Calculated properties

HSE06 at r²SCAN's lattice run on α-quartz SiO2 (P3221), interstitial F, charge 0, C1 symmetry finished: bond length F-Si (at the defect) = 1.609 Å
RPBE at r²SCAN's lattice run on 4H-CSi, Ga-F pair (Ga_Si–F_C), 4H polytype, charge state 0, point group Cs finished: bond length F-Si (at the defect) = 1.672 Å
r²SCAN+rVV10 run on bare RuAl(110), F atom (bonded to Si, and to Ru of the surface) of intact adsorbed SiF4, coverage 1.00 per nm² (remark: partly dissociated, with a bond stretched by over 18%; at best metastable, as a reacted form is lower) finished: bond length F-Si = 1.65 Å, bond length F-Ru (to the surface) = 2.36 Å, height above the adsorbate-free surface's top heavy atom = 2.3 Å
r²SCAN+rVV10 run on bare NiSi(010), in the setting Pnma, whose b is the shortest axis, F atom (bonded to Si of the surface) of reacted CF2 (split into CF (on Ni and Si) and F (on Si)), coverage 0.89 per nm² (remark: the thin slab distorts; the surface is metastable, as it has a lower form; other products may be lower) finished: bond length F-Si (to the surface) = 1.61 Å, height above the adsorbate-free surface's top heavy atom = 1.5 Å
r²SCAN run on zircon-type HfO4Si, F incorporated on the O sublattice, charge state +1, Cs symmetry finished: bond length F-Si (at the defect) = 1.676 Å, net spin moment = 0 μB
RPBE at r²SCAN's lattice run on diamond cubic Si (Fd-3m), Pt on Si's site next to interstitial F, charge +1, Cs but nearly C3v symmetry (remark: further local modes may be missing) finished: bond length F-Si (at the defect, 64-site cell, one k-point) = 1.645 Å
r²SCAN+rVV10 run on Si-terminated bare CoSi2(111) surface (outermost trilayer Si-Co-Si), F atom (bonded to Si of the surface) of reacted BF3 (split into BF2 (on Co) and F (on Si)), adsorbed at an areal density of 0.91/nm² (remark: other products may be lower) finished: bond length F-Si (to the surface) = 1.61 Å, height above the adsorbate-free surface's top heavy atom = 1.6 Å
r²SCAN+rVV10 run on pristine ruthenium (0001) substrate, F atom (in C2H6FSi; bonded to Si, and to Ru of the surface) of reacted SiMe3F (split into C2H6FSi (on Ru) and CH3 (on Ru)), adsorbed at an areal density of 0.99/nm² (remark: other products may be lower) finished: bond length F-Si = 1.68 Å, bond length F-Ru (to the surface) = 2.27 Å, height above the adsorbate-free surface's top heavy atom = 2.3 Å
r²SCAN+rVV10 run on pristine molybdenum (110) substrate, F atom (in F3Si; bonded to Si, and to Mo of the surface; one of 2 alike) of reacted SiF4 (split into F3Si (on Mo) and F (on Mo)), adsorbed at an areal density of 0.89/nm² (remark: other products may be lower) finished: bond length F-Si = 1.66 Å, bond length F-Mo (to the surface) = 2.41 Å, height above the adsorbate-free surface's top heavy atom = 2.4 Å
r²SCAN+rVV10 run on TiSi2(001) (Strukturbericht C54, clean surface), F atom (bonded to Si of the surface) of reacted NF3 (split into N (on Si and Ti), F (on Si) and 2 × F (on Ti)), adsorbed at an areal density of 0.64/nm² (remark: the thin slab distorts; the surface is metastable, as it has a lower form; other products may be lower) finished: bond length F-Si (to the surface) = 1.60 Å, height above the adsorbate-free surface's top heavy atom = 2.3 Å
r²SCAN+rVV10 run on amorphous Si3N4 with 4.3 F and 4.3 NH per nm², surface F atom (bonded to Si; 0.9 Å below the surface's top heavy atom; one of 5 alike) (remark: one small patch, and a learned potential made the glass; the surface is metastable, as it has a lower form) finished: bond length F-Si = 1.59 Å
r²SCAN+rVV10 run on bare a-InGaZnO4, F atom (bonded to Si) of intact adsorbed SiF4, adsorbed at an areal density of 0.86/nm² (remark: one small patch, and a learned potential made the glass) finished: bond length F-Si = 1.60 Å, height above the adsorbate-free surface's top heavy atom = 1.6 Å
r²SCAN+rVV10 run on hydroxylated (-111) surface of monoclinic HfO2 with 2.3 terminal and 2.3 bridging OH groups per nm², F atom (bonded to Si, and to Hf of the surface; one of 2 alike) of intact adsorbed SiF4, adsorbed at an areal density of 0.76/nm² finished: bond length F-Si = 1.72 Å, bond length F-Hf (to the surface) = 2.28 Å, height above the adsorbate-free surface's top heavy atom = 0.3 Å